Calculated properties

* TaNbP2 in Pc, no. 7, phosphorus-site antimony (Sb(P)) (next to 1 Nb and 5 Ta), 1 of 16 replaced: SevenNet-0 (machine-learned potential) substitutional energy 2.29 eV
* SnPt3S4Se4 in P3m1, no. 156, neutral tin-on-platinum antisite (Sn(Pt)) (site 2 of 3), relative to the pure elements, supercell of 36 atoms: MACE-MPA-0+D3(BJ) (machine-learned potential) formation energy 0.06 eV
* Hf3TiBi2P2 in P3m1, O substituting for P (next to 3 Hf and 3 Ti), 12.5% O: PBEsol+DMFT largest screened d-shell local moment in the paramagnetic phase 0.143 μ_B, max. d-shell μ_inst 1.662 μ_B
* Mg3Y3IrZn2 in P31m, no. 157, neutral interstitial carbon (C(i)), relative to the pure elements, supercell of 27 atoms: PET-MAD-S 1.6 (machine-learned potential) formation energy 0.55 eV